Simulation summary

transition-state theory on HSE06-D3(BJ)//r2SCAN+rVV10 gives tetrakis(dimethylamido)hafnium adsorbed on methylated a-SiO2 (SiOCH model) with 2.8 Si-CH3 and 1.4 OH per nm² (1.45 nm² cell) (remark: not checked against measurements; one patch of a glass that a learned potential made; the slab may have a lower form) an Arrhenius E_des for intact molecular desorption at 250 °C of 1.07 eV, a log10 of the first-order rate constant for molecular desorption in s⁻¹ at 150 °C of 9.4 and a log10 of the first-order rate constant for molecular desorption in s⁻¹ at 250 °C of 11.9.